Ba₄NiI₃ (barium nickel iodide) [P2/c, monoclinic]; r2SCAN+rVV10; volume 42.6 Å³ per atom
Mg₂Ir₆B (magnesium iridium boride) [Fm3̄m, cubic]; r2SCAN; volume 13.9 Å³ per atom
BiMg2MnO6 [R3]; r2SCAN+U; volume 11.0 Å³ per atom
NaPtIO₆ [P3̄1c, trigonal]; r2SCAN; volume 13.1 Å³ per atom
Sc-Mn-Pd compound ScMn₂Pd₉ [P4/mmm, tetragonal]; r2SCAN; volume 15.1 Å³ per atom
Na₂Li₂IrO₄ (sodium lithium iridium oxide) [C2/m, monoclinic]; r2SCAN; volume 11.1 Å³ per atom
La-Ru-Ag compound La₈RuAg₂ [C2/m, monoclinic]; r2SCAN; volume 31.5 Å³ per atom
KCuRe₂O₈ (potassium copper rhenium oxide) [P3̄, trigonal]; r2SCAN; volume 16.2 Å³ per atom
K3CeF8 [Pm-3m]; r2SCAN; volume 17.5 Å³ per atom
Ba6As2IBr3 [C2/m]; r2SCAN+rVV10; volume 37.7 Å³ per atom
Rh3Pt4Zn2 [C2/m]; r2SCAN; volume 14.3 Å³ per atom
V-Rh-Pd compound V₂Rh₉Pd [P4/mmm, tetragonal]; r2SCAN; volume 13.6 Å³ per atom
Ag₄TeS₄ [I4/m, tetragonal]; r2SCAN; volume 23.8 Å³ per atom
radium carbonate [Pnma, orthorhombic]; r2SCAN; volume 16.6 Å³ per atom
BiZnCrO5 [P21/c]; r2SCAN+U; volume 13.8 Å³ per atom
Ca₂Ni₃GaSi₄ (calcium nickel gallium silicide) [P4̄m2, tetragonal]; r2SCAN; volume 15.5 Å³ per atom